Computed values

polar o-phase (Pca21) ZrO2 (101) film with 8 layers of metal ions and vacuum on both sides, polar axis c, with 2 × (F⁻ added on the positive face and O replaced by F on the negative face) per 37 Å² cell
functional: r2SCAN+rVV10
remark: not checked against measurements
Δd_1,2/d_bulk (cation layers counted from the positive-polarization face): -8.6 %
Δd_2,3/d_bulk (cation layers counted from the positive-polarization face): 4.5 %
Δd_3,4/d_bulk (cation layers counted from the positive-polarization face): -6.1 %
Δd_4,5/d_bulk (cation layers counted from the positive-polarization face): 2.0 %
Δd_5,6/d_bulk (cation layers counted from the positive-polarization face): -6.8 %
Δd_6,7/d_bulk (cation layers counted from the positive-polarization face): 4.5 %

a free-standing (101) film of 8 cation layers cut from polar orthorhombic (Pca21) Hf0.5Zr0.5O2, polar axis c, Hf and Zr in alternate planes, 1×2 cell, with 1 × (F⁻ added on the positive face and O replaced by F on the negative face) per 74 Å² cell
functional: r2SCAN+rVV10
remark: not checked against measurements
Δd_1,2/d_bulk (cation layers counted from the positive-polarization face): -23.0 %
Δd_2,3/d_bulk (cation layers counted from the positive-polarization face): 9.5 %
Δd_3,4/d_bulk (cation layers counted from the positive-polarization face): -2.6 %
Δd_4,5/d_bulk (cation layers counted from the positive-polarization face): 1.6 %
Δd_5,6/d_bulk (cation layers counted from the positive-polarization face): -0.9 %
Δd_6,7/d_bulk (cation layers counted from the positive-polarization face): 6.0 %

a free-standing (001) film of 6 cation layers cut from polar orthorhombic (Pca21) HfO2, polar axis c, with 2 × (F⁻ added on the positive face and O replaced by F on the negative face) per 26 Å² cell, faces named by its polarization as cut
functional: r2SCAN+rVV10
remark: not checked against measurements; the film left that phase as it relaxed, and what it became depends on the search
Δd_1,2/d_bulk (cation layers counted from the positive-polarization face): 2.1 %
Δd_2,3/d_bulk (cation layers counted from the positive-polarization face): 2.9 %
Δd_3,4/d_bulk (cation layers counted from the positive-polarization face): 2.8 %
Δd_4,5/d_bulk (cation layers counted from the positive-polarization face): 2.9 %
Δd_5,6/d_bulk (cation layers counted from the positive-polarization face): 2.1 %